{"compound": "AuHfN", "space_group": "Pmmn", "method": "r2SCAN meta-GGA", "bulk modulus [GPa]": 142}
{"compound": "ZrBe13", "space_group": "Fm-3c", "method": "r2SCAN meta-GGA", "bulk modulus [GPa]": 127, "observed": "bulk modulus = 122 GPa (D2_3)"}
{"compound": "Fe2(CO3)3", "space_group": "R3", "method": "r2SCAN+U", "bulk modulus [GPa]": 58}
{"compound": "Gd2Zr2O7", "space_group": "C2/m", "method": "r2SCAN meta-GGA", "bulk modulus [GPa]": 104, "observed": "Gd2Zr2O7 (pyrochlore, Fd-3m): bulk modulus = 178 GPa"}
{"compound": "MgCuAu4", "space_group": "C2/m", "method": "r2SCAN meta-GGA", "bulk modulus [GPa]": 129}
{"compound": "Y3Au2Si3", "space_group": "Cmcm", "method": "r2SCAN meta-GGA", "bulk modulus [GPa]": 103}
{"compound": "SrCu2Zn", "space_group": "R-3m", "method": "r2SCAN meta-GGA", "bulk modulus [GPa]": 57}
{"compound": "Zn13Al16", "space_group": "I-43m", "method": "r2SCAN meta-GGA", "bulk modulus [GPa]": 81}
{"compound": "PrOs2", "space_group": "Fd-3m", "method": "r2SCAN meta-GGA", "bulk modulus [GPa]": 205}
{"compound": "Cr2Mn2Fe2GeSi", "space_group": "P-4m2", "method": "r2SCAN meta-GGA", "bulk modulus [GPa]": 107}
{"compound": "Ir6In5B2", "space_group": "P-62m", "method": "r2SCAN meta-GGA", "bulk modulus [GPa]": 177}
{"compound": "Y2MgN", "space_group": "P63/mmc", "method": "r2SCAN meta-GGA", "bulk modulus [GPa]": 65}